bare cubic TaN(100), distorted, C atom (bonded to 2 O and C, and to N of the surface) of intact adsorbed acetic acid, coverage 0.65 per nm² by RPBE ΔSCF on r²SCAN+rVV10 geometries (remark: its lab check passed, but had no case like this; the thin slab distorts; the surface is metastable, as it has a lower form; the slab is probably too thin, so it may be 0.4 eV off; at best metastable, as a reacted form is lower) => core-level C 1s binding energy (from the Fermi level, calibrated to one measured line) 288.74 eV
bare NiSi(010), in the setting Pnma, whose b is the shortest axis, C atom (bonded to O and W; one of 3 alike) of intact adsorbed W(CO)6, coverage 0.89 per nm² by r²SCAN ΔSCF on r²SCAN+rVV10 geometries (remark: its lab check passed, but had no case like this; the thin slab distorts; the surface is metastable, as it has a lower form; a bond of the surface opens) => core-level C 1s binding energy (from the Fermi level, calibrated to one measured line) 285.94 eV
clean (100)-oriented TiN surface, C atom (bonded to 3 H and Si; one of 3 alike) of intact adsorbed SiMe3(OEt), coverage 0.86 per nm² by r²SCAN ΔSCF on r²SCAN+rVV10 geometries (remark: its lab check passed, but had no case like this; the hole is probably overscreened in this small cell) => core-level C 1s binding energy (from the Fermi level, calibrated to one measured line) 285.73 eV
α-cristobalite SiO2(101) with 4.9 Q³ silanols/nm², C atom (in C5H7HfO2; bonded to H, 2 C and Hf; one of 5 alike) of the adsorbed product of the step O-Hf(C5H5)(NMe2)(OH)* + H2O → O-Hf(C5H5)(OH)2* + HNMe2 (earlier: HfCp(NMe2)3 binds at O-H and loses NMe2 as HNMe2, then H2O replaces the grafted group's NMe2 with OH, releasing HNMe2), coverage 0.61 per nm² by HSE06 ΔSCF on r²SCAN+rVV10 geometries (remark: its lab check passed, but had no case like this; the product may have lower forms) => core-level C 1s binding energy (from the vacuum level of the adsorbate-free surface, calibrated to one measured line) 290.62 eV
Si(100)-(2×1), with one OH and one H on each dimer, and every OH on the same side of the row, C atom (in CO2; bonded to 2 O, and to Si of the surface) of reacted CO2 (inserted into a surface Si-Si bond), coverage 0.85 per nm² by r²SCAN ΔSCF on r²SCAN+rVV10 geometries (remark: other products may be lower; less sure, as electrons probably drifted into a level that the hole pulls down) => core-level C 1s binding energy (from the vacuum level of the adsorbate-free surface, calibrated to one measured line) 291.87 eV
bare RuAl(110), C atom (bonded to H and 2 C, and to Ru of the surface; one of 2 alike) of intact adsorbed CoCp2, coverage 1.00 per nm² by RPBE ΔSCF on r²SCAN+rVV10 geometries (remark: its lab check passed, but had no case like this; partly dissociated, with a bond stretched by over 18%; at best metastable, as a reacted form is lower) => core-level C 1s binding energy (from the Fermi level, calibrated to one measured line) 283.96 eV
Ru(0001), with a quarter layer of O in hcp hollows (2×2), C atom (bonded to 2 H, C and S) of intact adsorbed HexSH, coverage 0.99 per nm² by r²SCAN ΔSCF on r²SCAN+rVV10 geometries (remark: its lab check passed, but had no case like this) => core-level C 1s binding energy (from the Fermi level, calibrated to one measured line) 284.87 eV
gaseous isopropoxodimethylgallium (GaMe2(OiPr)), C atom (bonded to H, O and 2 C), isolated molecule by PBEsol ΔSCF on r²SCAN+rVV10 geometries (remark: its lab check passed, but lacked some of these elements) => core-level C 1s binding energy (from the vacuum level, calibrated to one measured line) 291.68 eV, core-level C 1s binding-energy shift (relative to C bonded to 4 H in gaseous CH4) 0.84 eV
bare (0001)-oriented slab of hexagonal La2O3, C atom (in CH3O; bonded to 3 H and O, and to La of the surface) of reacted MeOH (split into CH3O (on La) and H (on La and O)), coverage 0.83 per nm² by HSE06 ΔSCF on r²SCAN+rVV10 geometries (remark: its lab check passed, but had no case like this; other products may be lower; a little less sure, as it converged slowly) => core-level C 1s binding energy (from the vacuum level of the adsorbate-free surface, calibrated to one measured line) 290.82 eV
clean (10-10)-oriented AlN surface, C atom (in C5H7O2; bonded to 3 H and C; C-C 1.53 Å) of reacted acetylacetone (enol) (split into C5H7O2 (on Al and N) and H (on N)), coverage 1.08 per nm² by HSE06 ΔSCF on r²SCAN+rVV10 geometries (remark: its lab check passed, but had no case like this; other products may be lower) => core-level C 1s binding energy (from the vacuum level of the adsorbate-free surface, calibrated to one measured line) 288.67 eV
hydroxylated α-Al2O3(0001), with 15.3 bridging OH per nm², C atom (bonded to 2 H, C and Al; one of 3 alike) of intact adsorbed AlEt3, coverage 0.73 per nm² by HSE06 ΔSCF on r²SCAN+rVV10 geometries (remark: its lab check passed, but had no case like this) => core-level C 1s binding energy (from the vacuum level of the adsorbate-free surface, calibrated to one measured line) 287.57 eV
clean Ir(111) surface, C atom (bonded to 3 H and C) of intact adsorbed EtOH, coverage 0.98 per nm² by PBEsol ΔSCF on r²SCAN+rVV10 geometries => core-level C 1s binding energy (from the Fermi level, calibrated to one measured line) 284.28 eV
bare β-Ga2O3(010), C atom (in C5HF6O2; bonded to O and 2 C) of reacted hexafluoroacetylacetone (enol) (split into C5HF6O2 (on Ga and O) and H (on O)), coverage 0.73 per nm² by HSE06 ΔSCF on r²SCAN+rVV10 geometries (remark: its lab check passed, but had no case like this; the surface is metastable, as it has a lower form; other products may be lower; less sure, as electrons probably drifted into a level that the hole pulls down) => core-level C 1s binding energy (from the vacuum level of the adsorbate-free surface, calibrated to one measured line) 293.80 eV
bare CoSi2(111), ending in a Si-Co-Si trilayer, C atom (in C2H5Al; bonded to 3 H and C) of reacted AlEt3 (split into C2H5Al (on Co and Si) and 2 × C2H5 (on Si)), coverage 0.91 per nm² by PBEsol ΔSCF on r²SCAN+rVV10 geometries (remark: its lab check passed, but had no case like this; other products may be lower) => core-level C 1s binding energy (from the Fermi level, calibrated to one measured line) 284.38 eV
gaseous diethyl ether (Et2O), C atom (bonded to 2 H, O and C; one of 2 alike), isolated molecule by HSE06 ΔSCF on r²SCAN+rVV10 geometries => core-level C 1s binding energy (from the vacuum level, calibrated to one measured line) 292.03 eV, core-level C 1s binding-energy shift (relative to C bonded to 4 H in gaseous CH4) 1.19 eV
bare Mo(110), C atom (bonded to 3 H and N; 2.8 Å above the adsorbate-free surface's top heavy atom; one of 4 alike) of intact adsorbed Sn(NMe2)4, coverage 0.89 per nm² by r²SCAN ΔSCF on r²SCAN+rVV10 geometries (remark: its lab check passed, but had no case like this; at best metastable, as a reacted form is lower) => core-level C 1s binding energy (from the Fermi level, calibrated to one measured line) 285.32 eV